Calculated properties

Compound & Space group & System & Method & Calculated band gap E_g [eV] \\
\hline
CuBiO3 & P21/c & (001) surface, 8.4 Å film & r²SCAN+D3(BJ)-ATM & 0.8 \\
TaNb2Si6 & C222 & - & PBEsol+DMFT & 0.0 \\